{"formula": "W2MoS5Te", "sg": "P3m1", "xc": "PBEsol+SOC", "remark": "doubtful: the gap is so narrow that the bands may be inverted", "average electron effective mass [m₀]": 0.43}
{"formula": "ordered Ba0.5Sr0.25Ca0.25Se", "sg": "P2/m", "xc": "TASK", "remark": "doubtful", "average electron effective mass [m₀]": 0.44}
{"formula": "Cu2ZnCl4", "sg": "I-42m", "xc": "SCAN+rVV10", "average electron effective mass [m₀]": 0.34}
{"formula": "Li9BiSb2", "sg": "Immm", "xc": "PBEsol", "remark": "doubtful", "average electron effective mass [m₀]": 0.36}
{"formula": "ordered CsSnBr2.5I0.5", "sg": "Amm2", "xc": "PBEsol", "average electron effective mass [m₀]": 0.11}
{"formula": "TiMnRhGe", "sg": "F-43m", "xc": "HSEsol", "average electron effective mass [m₀]": 3.64}
{"formula": "ordered Mg0.25Cd0.5Zn0.25Te", "sg": "Pmm2", "xc": "PBEsol", "average electron effective mass [m₀]": 0.09}
{"formula": "Mg4O3F2", "sg": "C2/m", "xc": "r2SCAN", "average electron effective mass [m₀]": 0.43}
{"formula": "Ti2Sn2TeS3Se4", "sg": "P1", "xc": "optB86b-vdW", "average electron effective mass [m₀]": 0.65}
{"formula": "MgMnCr4Se8", "sg": "F-43m", "xc": "r2SCAN", "average electron effective mass [m₀]": 0.58}
{"formula": "Rb3SeO4H", "sg": "P-43m", "xc": "LDA", "average electron effective mass [m₀]": 1.18}
{"formula": "ordered AuBr0.5I0.5", "sg": "P42cm", "xc": "rVV10", "average electron effective mass [m₀]": 0.49}
{"formula": "LiCuAl2Te4", "sg": "I-4", "xc": "PBEsol", "average electron effective mass [m₀]": 0.16}
{"formula": "BaAgAuF6", "sg": "C2", "xc": "r2SCAN", "remark": "doubtful", "average electron effective mass [m₀]": 2.75}
{"formula": "SrGeNb2O8", "sg": "C2/m", "xc": "PBEsol+U", "remark": "doubtful", "average electron effective mass [m₀]": 1.84}
{"formula": "CsAuSe", "sg": "Cmcm", "xc": "PBEsol", "average electron effective mass [m₀]": 0.35}
{"formula": "ordered CaZr0.5Ti0.5N2", "sg": "P4mm", "xc": "r2SCAN", "remark": "doubtful", "average electron effective mass [m₀]": 0.37}
{"formula": "NaLiMgTe2", "sg": "I-4m2", "xc": "PBEsol", "average electron effective mass [m₀]": 0.18}
{"formula": "Cs2Rb2AuI2Cl", "sg": "P2/m", "xc": "MGGAC", "remark": "doubtful", "average electron effective mass [m₀]": 1.15}
{"formula": "Na4BaSb2", "sg": "R-3m", "xc": "WC", "average electron effective mass [m₀]": 0.09}
{"formula": "Ca3SnF2", "sg": "Cmcm", "xc": "r2SCAN", "remark": "doubtful: two programs disagree under PBEsol", "average electron effective mass [m₀]": 0.63}
{"formula": "CsRbK2CdAs2", "sg": "R3m", "xc": "PBEsol", "average electron effective mass [m₀]": 0.26}
{"formula": "ZnIn2S2Se2", "sg": "P1", "xc": "HLE17", "average electron effective mass [m₀]": 0.25}
{"formula": "KNbS2", "sg": "P-6m2", "xc": "MGGAC", "remark": "doubtful", "average electron effective mass [m₀]": 0.50}